Simulation summary

r²SCAN run on enargite-type copper selenophosphate, (110) face, CuSe termination above CuSe and Cu finished: outer atoms move out from slab middle (Se) = 0.07 Å, outer atoms move out from slab middle (Cu) = -0.74 Å
r2SCAN+rVV10 with HSE06 band edges run on Cd2SSe [P-4m2], v_Se center (remark: further charges may be stable) finished: transition level above valence band (+2/0) = 0.91 eV, transition level below conduction band (+2/0) = 0.85 eV
r2SCAN with HSE06 band edges run on AgIrO8S2 [C2/m], Sr_Ag center (remark: further charges may be stable) finished: transition level above valence band (+1/0) = 2.48 eV, transition level below conduction band (+1/0) = 1.14 eV
r²SCAN run on La3Os [Pnma], (001) face, Os termination above La finished: work function = 2.97 eV
r2SCAN with HSE06 band edges run on B9MgN [R-3m], H_i center (remark: further charges may be stable) finished: transition level above valence band (+1/-1) = 1.45 eV, transition level below conduction band (+1/-1) = 0.92 eV
r2SCAN with HSE06 band edges run on Ba3CaSi2 [Ibam], Ba on Ca's site, in the growth that favours it most finished: formation energy with Fermi level in mid gap = 0.38 eV
r2SCAN+rVV10 with HSE06 band edges run on chalcostibite CuSbS2 [Pnma], interstitial S finished: transition level above valence band (0/-2) = 1.03 eV, transition level below conduction band (0/-2) = 0.59 eV
r²SCAN run on BaNb0.5Ti0.5O3 [Pm-3m], statistically disordered mixed crystal finished: volume = 13.3 Å³ per atom
r2SCAN+rVV10 run on calcium triflate [R-3] finished: exfoliation energy = 8.3 meV/Å², exfoliation energy = 12 meV/atom, layer ionisation energy = 8.27 eV, layer electron affinity = 0.90 eV
r2SCAN with HSE06 band edges run on O9V2Zn4 [P21], Va_V center, site 2a at 0.14 0.17 0.0, in the growth that favours it most (remark: further charges may be stable) finished: formation energy with Fermi level at valence band top (charge +1) = 4.29 eV, formation energy with Fermi level at valence band top (charge 0) = 5.76 eV, formation energy with Fermi level at valence band top (charge -1) = 7.86 eV, formation energy with Fermi level at valence band top (charge -2) = 10.10 eV, formation energy with Fermi level at valence band top (charge -3) = 12.49 eV, formation energy with Fermi level at valence band top (charge -4) = 14.78 eV
r2SCAN+rVV10 run on BaSrMgAsP [Cmc21], (010) surface, ending in Ba over As, from the bulk band edges finished: ionization potential = 3.07 eV
r²SCAN run on 3R-calcium digermanide [R-3m], (10-14) face, Ge termination above Ca finished: surface energy = 0.84 J/m²
r2SCAN+rVV10 with HSE06 band edges run on Ba2GeSb4S10 [P42/mbc], interstitial H (remark: further charges may be stable) finished: transition level above valence band (+1/-1) = 1.41 eV, transition level below conduction band (+1/-1) = 0.44 eV
DD-RSH-CAM run on Ca3Ge2As4 [P21/c], S on As's site, site 4e at 0.0 0.56 0.75 finished: transition level above valence band (+1/-1) = 1.09 eV, transition level below conduction band (+1/-1) = 0.17 eV
r²SCAN run on GdVO4 [I41/amd], (101) surface, ending in Gd over 2 O finished: moment within spheres of topmost atoms (Gd) = 6.82 μB
HSE run on CaF2 [Fm-3m], La on Ca's site next to Y on Ca's site (remark: the host may rearrange around La_Ca–Y_Ca(0)) finished: net spin moment (charge 0) = 0 μB
r2SCAN with HSE06 band edges run on SrCuSbOSe2 [P21/m], Te on Sb's site, in the growth that favours it most finished: formation energy with Fermi level at valence band top (charge +1) = 0.27 eV, formation energy with Fermi level at valence band top (charge -1) = 2.45 eV, formation energy with Fermi level at valence band top (charge -2) = 4.04 eV, formation energy with Fermi level at valence band top (charge -3) = 5.55 eV
r²SCAN run on Cu2AlBSe4 [I-4], (101) surface, ending in Cu over Se and, on the other side, ending in Se over B, Se and Al finished: mean surface energy = 0.37 J/m², empty surface states below conduction bottom = 0.26 eV, mean tensile surface stress averaged over directions = 0.2 N/m
r2SCAN+rVV10 run on S2SeZr [P21/m], (101) face, S termination above ZrS, Se and S finished: outer atoms move out from slab middle (S) = -0.10 Å
r²SCAN run on CoPt [Pmma], (001) surface, ending in Co over Pt finished: surface energy = 1.95 J/m²
r²SCAN run on ErHg3 [P63/mmc], (0001) face, ErHg3 termination above ErHg3 finished: tensile surface stress averaged over directions = 2.0 N/m
r²SCAN run on PrRhSi2 [Cmcm], (001) face, PrRhSi2 termination above PrRhSi2 finished: outer atoms move out from slab middle (Pr) = -0.07 Å, outer atoms move out from slab middle (Rh) = 0.04 Å
r2SCAN with HSE06 band edges run on Na2BeSiO4 [P21/c], F on O's site, site 4e at 0.06 0.24 0.38, in the growth that favours it most finished: formation energy with Fermi level at valence band top (charge +1) = -3.02 eV, formation energy with Fermi level at valence band top (charge -1) = 8.07 eV
r2SCAN+U run on Ni0.25Fe0.75TiO3 [R-3], statistically disordered mixed crystal finished: mixing energy = 2.2 meV/atom, interaction parameter = 0.060 eV per shared site, density = 4.83 g/cm³, volume above Vegard's law = 0.0 %
r²SCAN run on monoclinic strontium metaniobate, (10-1) face, O (out of Nb2O) termination above O, O, O, 2 Nb (out of Nb2O) and O, from the bulk band edges finished: electron affinity = 4.48 eV
PBE0 run on baddeleyite (zirconia), Si_Zr-O_i complex (remark: the host may rearrange around Si_Zr–O_i(+2)) finished: transition level above valence band (+2/+1) = 1.40 eV
r2SCAN with HSE06 band edges run on cubic hafnium pyrovanadate [Pa-3], Nb_Hf center (remark: further charges may be stable) finished: zero phonon line (hole capture at charge 0) = 3.33 eV, relaxation energy (hole capture at charge 0) = 0.77 eV, mean phonon energy (hole capture at charge 0) = 100 meV, lower bound on the Huang Rhys factor (hole capture at charge 0) = 7.7, classical barrier to nonradiative capture (hole capture at charge 0) = 2.12 eV, emission peak if radiative (hole capture at charge 0) = 2.56 eV
r²SCAN run on Ag(AsF6)F [Pnma], (001) surface, ending in 2 F (out of AsF2) over F, As (out of AsF2) and F, from the bulk band edges finished: ionization potential = 9.86 eV
HSE run on monoclinic hafnium oxide, diffusion of the In_Hf-v_Hf complex, charge state -5 (remark: The guest and the vacancy have formal charges of one sign, so they may repel, and be kept together only by the definition; this method missed its lab check) finished: migration barrier (along [0 0 1]) = 2.96 eV
r2SCAN+rVV10 run on Ge0.875Mg0.125Se [Immm], random alloy (remark: The cell didn't keep the structure that is given, since the atoms of one kind of site moved 0.17 Å together, so its values are those of a distorted form; The semilocal gap was 0.09 eV narrower at other k-points than at the end members' valleys, so the gap is too wide by about that) finished: mixing energy = 42.3 meV/atom, interaction parameter = 0.774 eV per shared site, density = 5.36 g/cm³, volume above Vegard's law = -2.8 %
r2SCAN with HSE06 band edges run on Ba2MgMoO6 [Fm-3m], interstitial H, in the growth that favours it most (remark: further charges may be stable) finished: formation energy with Fermi level in mid gap = 0.15 eV
r2SCAN+rVV10 run on Bi4S9Sb2 [C2/c], (11-1) face, a half-occupied layer of Bi2S2 termination above S finished: outer atoms move out from slab middle (Bi) = -0.20 Å, outer atoms move out from slab middle (S) = 0.01 Å